{"formula": "bare β-Ga2O3(010)", "case": "ordered monolayer of the amine C6H7N (R-NH2 → RNH2*, R = phenyl), 4.37 molecules per nm², 3 per cell", "xc": "BEEF-vdW on rev-vdW-DF2 geometries", "remark": "not checked against measurements; the uncoated surface has a lower, rebuilt form", "average reaction energy per adsorbate (uncoated surface and gas as reference, negative = favourable) [eV]": -1.23}
{"formula": "Ge₄Se₃S", "sg": "P-1", "case": "Sc on the Ge site, ordered alloy, Wyckoff site 2i with 1 S and 2 Se neighbors at an average distance of 2.53 Å, chemical potentials of the pure elements", "xc": "r²SCAN+rVV10 with HSE06 band edges", "remark": "not checked against measurements", "formation energy (EF = Eg/2) [eV]": -2.92, "thermodynamically stable charge state at EF = E_VBM + Eg/2 [e]": 1}